1. carborundum (F-43m, No. 216), coherent twin interface on the (111) plane, rotational twin, in-plane biaxial tension, ε = +2%, periodic array with 35 Å spacing: TASK on r2SCAN geometries (remark: not checked against measurements) calculated band gap of the unfaulted crystal 1.870 eV